Calculated properties

r2SCAN on HSE06 geometries gives the O-Ti pair ($\mathrm{O_{N}}$–$\mathrm{Ti_{Al}}$) in AlN (aluminum nitride) (charge -1, spin 3/2, about C1 symmetry, nucleus: Al with 4 N at 1.87 to 1.90 Å, 5.3 Å from the atom with the most spin) a quadrupole coupling eQVzz/h of ²⁷Al of 2.50 MHz and a net spin on the atom (in its Voronoi cell) of 0.010 electrons.
HSE06 ΔSCF on r2SCAN+rVV10 geometries predicts that an N atom (in C12H33HfN4; bonded to 2 C and Hf; one of 3 alike) of reacted Hf(NEtMe)4 (turned into C12H33HfN4 (with H from the slab, on O)) on β-Si$_3$N$_4$(0001) (6.0 OH/nm², 6.0 NH/nm²) (surface coverage 0.67 nm⁻²) (remark: not checked against measurements; the surface is metastable, as it has a lower form; other products may be lower) has a core-level N 1s binding-energy shift (relative to N bonded to 2 C and Hf in gaseous Hf(NEtMe)4) of 0.36 eV.
r2SCAN+rVV10//rev-vdW-DF2 predicts that the reaction Ni(CH2CHCH2)(Cp)* → Ni(CH2CHCH2)* + (Cp)* on Al/Ni-terminated NiAl(110) precovered with 12.8 Al per nm² (lateral cell area: 0.94 nm²) (remark: this method puts whole depositions too far uphill; the surface itself rearranges) has a reaction energy (each species adsorbed separately) of -1.11 eV.
ωB97X-D3(BJ) predicts that gaseous Mo(CH3N(CH3)NH)Br3 has a dipole moment of 7.29 D.